First-principles data

Q: What does HSE give for the Au<sub>i</sub> defect in Te-I?
A: The shortest Au–Te bond length, q = +1 is 2.59 angstrom.

Task: estimate the r2SCAN+rVV10 result for the band of the bend of OH bonded to Hf and Si (one mode per cell) at the reacting site before the step O-HfBr3* + NH3 → O-HfBr2(NH2)* + HBr (earlier: HfBr4 binds at O-H and loses Br as HBr) on (101)-oriented alpha-cristobalite SiO<sub>2</sub> with 4.9 Q3 Si-OH surface sites per nm² (slab model with a cell area of 1.6 nm²) (remark: not checked against measurements).
Answer: surface-normal component of the infrared intensity per cell 100 km/mol

Q: What does RPBE give for IrAl3 (space group P63/mmc) (Na3As-type structure, in shear on (01-10) along [2-1-10], other stresses relaxed) (remark: the same calculation in r2SCAN missed its lab check; the crystal gives way abruptly)?
A: The τ<sub>ideal</sub> (true shear stress, first peak) is 7.35 GPa.

Task: estimate the TASK result for an O atom in an interstitial position near the boundary between orthorhombic Hf<sub>0.5</sub>Zr<sub>0.5</sub>O<sub>2</sub>(100) and amorphous Al<sub>2</sub>O<sub>3</sub> (0.6 Å into the orthorhombic Hf0.5Zr0.5O2 from interface 1, bonded to 1 Al + 1 Hf + 1 O + 1 Zr at charge +2, bonded to 1 Al + 1 Hf + 1 Zr at charge -2) (remark: one site in one model; shallow levels aren't counted; the defect moves or rebonds away from this site).
Answer: most stable charge state for E<sub>F</sub> at the valence band maximum of orthorhombic Hf<sub>0.5</sub>Zr<sub>0.5</sub>O<sub>2</sub> 2 e and most stable charge state for E<sub>F</sub> at the conduction band minimum of orthorhombic Hf<sub>0.5</sub>Zr<sub>0.5</sub>O<sub>2</sub> -2 e